- LaCuO2 (01-12) with a Li3TaO4 (001) overlayer: r²SCAN+rVV10 interfacial work of separation 1.15 J/m^2, shortest interfacial contact distance 1.97 Å, interface dipole 1.09 eV
- interface between Ir (001) and IrO2 (101) (rutile type): r²SCAN+rVV10 interfacial work of separation 3.45 J/m^2, adhesion work (no more than twice the surface energy of the metal) 3.45 J/m^2, contact angle (CA) 92 °, interlayer distance at the interface 1.61 Å
- interface between Fe (110) and Si2N2O (010) (sinoite type): r²SCAN+rVV10 interlayer distance at the interface 1.68 Å
- amorphous Si0.6Ga0.4O1.8 on 4H-SiC: r²SCAN with hybrid band edges (remark: a learned potential made the glass) valence band offset (4H-SiC relative to Si0.6Ga0.4O1.8) 3.306 eV
- hexagonal BN (0001) on SiGe (110): r²SCAN+rVV10 with HSE06 band edges valence band offset (BN relative to SiGe) -2.23 eV, conduction band offset (BN relative to SiGe) 2.28 eV
- Fm-3m Ag(111) on P21/c La2SiO5(100): r²SCAN+rVV10 with HSE06 band edges (remark: this method failed a lab check: a barrier's change between two metals on one substrate) Ec − EF at the interface 2.91 eV, EF − Ev at the interface 3.33 eV
- Pb in place of Ge or Si at the interface of Si0.75Ge0.25 on Si(001), 1.69×10¹⁴ per cm²: HSE06 hybrid DFT (remark: the alloy is an ordered stand-in) ΔE_seg (bulk Si → interface) -0.03 eV, ΔE_seg (Si0.75Ge0.25 bulk → interface) -0.01 eV, partitioning energy (bulk Si0.75Ge0.25 minus bulk Si) -0.02 eV, change in the band offsets of Si0.75Ge0.25 relative to Si 0.00 eV
- CoB (110)/SrHBr (001): r²SCAN+rVV10 with HSE06 band edges (remark: this method failed a lab check: a barrier's change between two metals on one substrate) Ec − EF at the interface 2.33 eV, EF − Ev at the interface 2.44 eV
- TbMg (100) with a NiGe (001) overlayer: r²SCAN+rVV10 interfacial work of separation 3.57 J/m^2, shortest interfacial contact distance 2.74 Å, contact potential across the interface 1.50 eV
- hexagonal BN (0001) on Se (10-10): r²SCAN+rVV10 with HSE06 band edges valence band offset (BN relative to Se) -1.32 eV, conduction band offset (BN relative to Se) 2.62 eV
- TaNi2 (001) with a TiC (100) overlayer: r²SCAN+rVV10 interfacial work of separation 4.73 J/m^2, shortest interfacial contact distance 1.86 Å, contact potential across the interface -0.64 eV
- In0.5625Ga0.4375As/GaAs0.6875Sb0.3125 on InP(001): HSE06+SOC conduction band offset (GaAs0.6875Sb0.3125 relative to In0.5625Ga0.4375As) 0.339 eV, valence band offset (In0.5625Ga0.4375As relative to GaAs0.6875Sb0.3125) -0.312 eV, calculated Eg(In0.5625Ga0.4375As) 0.601 eV, calculated Eg(GaAs0.6875Sb0.3125) 0.628 eV